r2SCAN meta-GGA gives the (102) face of SnMg2SiN4 (I-42m) an ionization potential (IP) of 5.09 eV.

r2SCAN meta-GGA gives tantalum monoboride (I4_1/amd) a modulus of elasticity in shear of 216 GPa and a Young's modulus E of 524 GPa.

r2SCAN meta-GGA gives the (001) face of PdAg2RbCsTe3 (P2_1/m) (remark: on (001), next to Ag, Rb and Te) an O2 dissociation barrier starting from the gas-phase molecule at the r2SCAN level of 0.23 eV, an O2 dissociation barrier relative to the adsorbed molecule at the r2SCAN level of 0.61 eV, an energy of the O2 dissociation transition state with the r2SCAN functional of 0.23 eV and a dissociative chemisorption energy of O2 with fragments on neighbouring sites at the r²SCAN level of -1.57 eV.

r2SCAN meta-GGA gives Zn3SnC4N8 (C2) a theoretical band gap Eg of 2.95 eV.